Computed values

compound; system; functional; remark; enthalpy change of the reaction at 298 K [kJ/mol]
gas-phase protolysis Cu(P(CH3)3)(acac) + N2H4 → Cu(P(CH3)3)(NH2NH) + Hacac; Hacac: acetylacetone (enol), acac: acetylacetonate; r2SCAN-D4//ωB97X-D3(BJ); the same calculation in ωB97M-V missed its lab check on transition metals' reaction enthalpies; 115.1
gas-phase ligand exchange NbH3Cp2 + SiH2Cl2 → NbH2Cp2Cl + SiH3Cl; -; PBE0-D3(BJ)//ωB97X-D3(BJ); not checked against measurements; 16.0